Computed values

GB diffusion of Cl in the Σ5 (210)[001] symmetric tilt GB of fcc Rh by DFT-PBEsol (remark: the same calculation in r2SCAN missed its lab check) → activation energy including any defect formation (along [001]) 1.08 eV, activation energy including any defect formation (along [1-20]) 1.85 eV, activation energy in the easiest direction minus the bulk's -2.10 eV, activation energy in the easiest direction minus the bulk's, plus the segregation energy -3.68 eV
Cl GB diffusion in fcc Cu (along the Σ3(112)[1-10] STGB) by DFT-r2SCAN (remark: this method missed its lab check; may depend on the cell's width) → activation energy including any defect formation (along [1-10]) 1.03 eV, activation energy in the easiest direction minus the bulk's -0.41 eV, activation energy in the easiest direction minus the bulk's, plus the segregation energy -1.06 eV
diffusion of B along the (11-23)[1-100] symmetric tilt GB in hcp Ru by DFT-PBEsol (remark: the same calculation in r2SCAN missed its lab check) → activation energy including any defect formation (along [1-100]) 1.42 eV, activation energy including any defect formation (along [11-2-2]) 1.72 eV, activation energy in the easiest direction minus the bulk's -0.39 eV, activation energy in the easiest direction minus the bulk's, plus the segregation energy -2.65 eV